Simulation summary

MACE-MPA-0 (machine-learned potential) predicts that FePd2Pt in Fmmm has a frequency of the highest optical mode at Γ in the computed cell of 222.1 cm-1. DFT-r2SCAN predicts that Al3Ga5C2O8 in P1 has a frequency of the highest optical mode at Γ in the computed cell of 879.8 cm-1 and a mixing energy relative to Al4CO4 and Ga4CO4 in the Cmc21 structure of -3.067 meV/atom. DFT-HSE06 gives BaSrCa2S8 in P2 a frequency of the highest optical mode at Γ in the computed cell of 492.1 cm-1 and a mixing energy relative to SrCaS4 and BaCaS4 in the P2/c structure of 3.680 meV/atom. DFT-r2SCAN gives KNa2As in Pmmn a frequency of the highest optical mode at Γ in the computed cell of 220.8 cm-1. DFT-HSE06 gives CdHgZn4S2Te4 in C222 a frequency of the highest optical mode at Γ in the computed cell of 253.6 cm-1 and a mixing energy relative to CdZn2STe2 and HgZn2STe2 in the I-4m2 structure of 0.001 meV/atom. DFT-r2SCAN predicts that Ca2Bi2AlBO8 in Cm has a frequency of the highest optical mode at Γ in the computed cell of 1221 cm-1. DFT-PBEsol gives LiMnBr4 in I-4 a frequency of the highest optical mode at Γ in the computed cell of 343.3 cm-1 and a highest spin magnetic moment among all atomic sites of 3.539 Bohr magnetons. HSE06+D3(BJ) gives InSe in C2/m a frequency of the highest optical mode at Γ in the computed cell of 238.7 cm-1.